First-principles data

crystal, symmetry, case, functional, remark, result
hydrogen-terminated 4H-SiC (000-1) with bilayer-height steps, -, "reaction AlCH3(g) + H* → AlH(CH3)* (insertion in a surface bond) at a surface Si atom at a step's edge, 2.62 nm² simulation cell", r2SCAN+rVV10, not checked against measurements, adsorption energy before reaction (negative if bound) -0.49 eV; reaction energy (from the separated reactants to the product) -1.29 eV
polar orthorhombic (Pca21) Hf0.5Zr0.5O2 with Ca on 6.25% of the cation sites and compensating vacancies on 3.12% of the O sites, -, "film orientation (111), 0% biaxial strain, Hf15Zr15Ca2O62 simulation cell, one quasi-random structure", LDA, not checked against measurements, mean static permittivity (at fixed strain) 23.0; static permittivity normal to the film (at fixed strain) 23.5; mean optical permittivity 5.18; static permittivity along the long axis a (at fixed strain) 20.0; static permittivity along b (at fixed strain) 23.6; static permittivity along the polar axis c (at fixed strain) 25.3
OH-covered a-SiO2 with 4.1 OH nm⁻², -, "reaction O-H* + (O)2Si(SiCl3)Cl* → (O)3Si(SiCl3)* + HCl (later ligand exchange; following O-H* + Si2Cl6 → O-Si(SiCl3)Cl2* + HCl and then O-H* + O-Si(SiCl3)Cl2* → (O)2Si(SiCl3)Cl* + HCl; the grafted Si is bonded to two O of the surface; SiCl3 = trichlorosilyl), 1.45 nm² simulation cell", RPBE//r2SCAN+rVV10, not checked against measurements; may be largely strain; one patch of a glass that a learned potential made, "reaction energy (to the separated products) 1.74 eV; reaction energy (to the adsorbed products, before desorption) 1.78 eV; desorption energy of the gaseous product -0.05 eV"
O at an interstitial site in amorphous Ga-Zn oxide (Ga:Zn = 1:2 at. ratio), -, "defect charge state -1, O forming bonds of 1.95 Å with Ga and of 2.02 and 2.22 Å with Zn", r2SCAN, a learned potential made the glass, Bader charge of that O -0.90 e
anatase-type TiO2 with Ti-site co-doping by 1 Y and 1 V per 8 formula units, -, "lowest arrangement found, stress-free, space group Cmm2, the ideal anatase cell's axes a ≤ b", LDA, the same calculation in PBEsol on the r2SCAN+rVV10 structure missed its lab check; functionals give different space groups, optical permittivity along a 6.65; optical permittivity along b 6.31; optical permittivity along c 5.57
"Al,Nb:HfO2, orthorhombic Pbcn, 6.25% Al + 6.25% Nb on cation sites", -, "relaxed lattice parameters and positions (zero stress), one Hf28Al2Nb2O64 SQS, no configurational averaging", HSE06 on r2SCAN+rVV10 geometries, not checked against measurements, highest filled level relative to the polar Pca21 phase's (aligned at the anions) -0.27 eV; lowest empty level relative to the polar Pca21 phase's (aligned at the anions) 0.06 eV
a 5-layer stack of BN in Ab Bc Ab Ca Ab stacking, -, "sites lettered from the bottom, anions in capitals", optB86b-vdW, not checked against measurements, spacing between the facing atomic planes of layers 1 and 2 (from the bottom) 3.258 Å; spacing between the facing atomic planes of layers 2 and 3 (from the bottom) 3.250 Å; spacing between the facing atomic planes of layers 3 and 4 (from the bottom) 3.247 Å; spacing between the facing atomic planes of layers 4 and 5 (from the bottom) 3.255 Å
"slab model of the monoclinic ZrO2 (010) surface (P21/c, free-standing, 6 cation layers)", -, H2O coverage of 3 per 27 Å² on each side, HSE06 on r2SCAN+rVV10 geometries, not checked against measurements; some molecules are loosely bound and turn easily; sensitive to the arrangement of H, "magnitude of the difference between its faces' vacuum levels 0.02 eV; change in ionisation energy from the bare film (from the bulk band edge, mean of both faces) -2.30 eV"
reaction Co(CH2CHCH2)(CO)3(g) + Al(CH3)3(g) → CoAl(s) + 3 C2H2(g) + 3 CO(g) + 4 H2(g), -, -, r2SCAN+rVV10//rev-vdW-DF2, "this method missed its lab check, putting depositions too far uphill", electronic reaction energy 10.26 eV; reaction free energy with each gas at 1 bar (200 °C) 4.35 eV; reaction free energy with each gas at 1 bar (300 °C) 3.33 eV; reaction free energy with each gas at 1 bar (400 °C) 2.31 eV
zinc-blende GeSi, F-43m, "O_i, ordered structure, neutral charge state", r2SCAN, -, distance from O to Si (the nearest Si) 1.61 Å; distance from O to Ge (the nearest Ge) 1.80 Å; distance from O to Ge (the 2nd nearest Ge) 2.89 Å; distance from O to Si (the 2nd to 3rd nearest Si) 3.06 Å
Ir(111)-(2×2) with 0.25 ML of O in fcc sites, -, "O atom (bonded to 3 Ir of the surface) of reacted N2O (split into N2 (on Ir) and O (on Ir)), adsorption density 0.98 nm⁻²", RPBE ΔSCF on r2SCAN+rVV10 geometries, other products may be lower, "core-level O 1s binding energy (from the Fermi level, calibrated to one measured line) 529.98 eV"
surface reaction Si2H6_ads → SiH3SiH2_ads + H_ads on Ru(0001) with 11.8 × 10¹⁴ cm⁻² of preadsorbed O, -, periodic surface cell of 1.02 square nanometres, RPBE//rev-vdW-DF2, any barrier to entering the layer is left out, energy of the transition state relative to the gas-phase reactant 0.60 eV
glassy Al2O3, -, "reaction Al-O + H2O → Al-OH + H-O of one molecule with one Al-O bond, breaking one 1.83 Å bond picked so that both TS and product lie low in energy, where the target Al has 5 bonds to O and the outgoing O has 3 to Al, the breaking one meeting the others at 118° and 148°", rev-vdW-DF2 on r2SCAN+rVV10 geometries, the same calculation in r2SCAN+rVV10 missed its lab check on reaction energies; a learned potential made the glass; other bonds change too; the search is unsure in glasses with a metal; includes a lasting rearrangement of the glass, "reaction energy (from the free gas and the empty glass, negative if favourable) -0.85 eV"
otherwise H-covered Si(001)-2×1, -, "band of the symmetric Si-H stretch of SiH3 bonded to Ge (one mode per cell) at the reacting site after the step SiH3CH3(g) → SiH3* + CH3* (at the two atoms of one dimer (bare Ge and bare Ge)), 2.4 nm² cell", r2SCAN+rVV10, "not checked against measurements; this method's intensities are noisy on Si and Ge, and weak ones by twofold or more; the product may have lower forms", "infrared intensity (per cell, field normal to the surface) 34 km/mol"
amorphous InGaZnO4 of low density (5.53 g/cm³), -, "O atom (bonded to 2 Ga and 1 Zn at 1.83 to 1.99 Å), defect-free, quenched sample 4", r2SCAN, such values missed their lab check; a learned potential made the glass, quadrupole coupling C_Q of ¹⁷O 5.70 MHz; field-gradient asymmetry η 0.47
Cu2O(100) with 5.6 bridging OH per 100 Å² (model for the native oxide on copper), -, "reaction C3H9OSi* + H* → C3H10OSi at a full inhibitor layer of (dimethylamino)trimethylsilane (bound by SiMe3(NMe2) + H* → SiC3H9* + C2H7N; 2.8 per nm²), 1.43 nm² periodic slab model", r2SCAN+rVV10, an unconfirmed saddle, "H-O distance at the transition state (a bond that the reaction forms) 0.99 Å; O-H distance at the transition state (a bond that the reaction breaks) 2.14 Å; O-Cu distance at the transition state (a bond that the reaction breaks, shorter of two) 2.08 Å; O-Cu distance at the transition state (a bond that the reaction breaks, longer of two) 2.08 Å; lower bound on the transition state's imaginary frequency 39 cm-1"